Calculated properties

compound	space group	system	method	electronic density of states near the Fermi level (within about 0.2 eV) [states/eV per atom]
V4AuAlB2	P-6m2, No. 187	in the unit cell of V4AuAlC2	AM05	0.435